With DFT (PBEsol), we obtain for Al7Ni [I4/mmm, No. 139] (+3.6% biaxial strain in the (001) plane) a lowest optical phonon at the zone centre (negative if imaginary) of 36.13 cm⁻¹.